First-principles data

When Bi2Sr5 in C2/c is calculated with r2SCAN+rVV10, the net magnetization is 0.28 μB/atom. When ZnTiY2As2O2 in P-4m2 is calculated with DFT (r2SCAN), the net magnetization is 0.00 μB/atom. When Sn4CuV in P4/mcc is calculated with DFT (r2SCAN), the net magnetization is 0.00 μB/atom. We ran r2SCAN+U on Ca3LaMn4O12 in Pm and found that its net magnetization is 0.65 μB/atom. We ran DFT (r2SCAN) on Ni2Ba2Sb2N in C2/m and found that its net magnetization is 0.05 μB/atom. When CdFeTiP3O12 in R3c is calculated with r2SCAN+U, the net magnetization is 0.00 μB/atom. We ran r2SCAN+U on Y2CoRuO6 in P21/c and found that its net magnetization is 0.00 μB/atom. When LaRh5Sn2 in Immm is calculated with DFT (r2SCAN), the net magnetization is 0.00 μB/atom. When CeBaO2Cl in P4mm is calculated with r2SCAN+U, the net magnetization is 0.20 μB/atom. We ran DFT (r2SCAN) on Na2CaRuO4 in Imma and found that its net magnetization is 0.00 μB/atom. We ran DFT (r2SCAN) on InZn2Ba4 in R-3m and found that its net magnetization is 0.09 μB/atom. We ran r2SCAN+rVV10 on KLiIrBr6 in P-31c and found that its net magnetization is 0.11 μB/atom. When CsMnGa2(PO4)3·2H2O in C2/c is calculated with r2SCAN+U, the net magnetization is 0.20 μB/atom. When MnPO5H in P-1 is calculated with r2SCAN+U, the net magnetization is 0.38 μB/atom. When HgNa3F6 in R3 is calculated with DFT (r2SCAN), the net magnetization is 0.10 μB/atom. When NiFe2P3O12 in R-3c is calculated with r2SCAN+U, the net magnetization is 0.63 μB/atom. When FeNi3Li3O8 in P-1 is calculated with r2SCAN+U, the net magnetization is 0.33 μB/atom. When CrTl2Br4 in I4/mmm is calculated with r2SCAN+U+rVV10, the net magnetization is 0.57 μB/atom. We ran DFT (r2SCAN) on Pd3Co2 in R-3m and found that its net magnetization is 0.96 μB/atom. We ran DFT (r2SCAN) on FeCaN3 in Pmma and found that its net magnetization is 0.00 μB/atom. We ran DFT (r2SCAN) on Zr2Fe5B4 in Fmmm and found that its net magnetization is 0.38 μB/atom. When EuTl2LiCl6 in P21/c is calculated with r2SCAN+rVV10, the net magnetization is 0.00 μB/atom. When Fe2ZnAl3 in P4/mmm is calculated with DFT (r2SCAN), the net magnetization is 0.00 μB/atom. We ran r2SCAN+U+rVV10 on BaPb2MnCl8 in P2/m and found that its net magnetization is 0.00 μB/atom.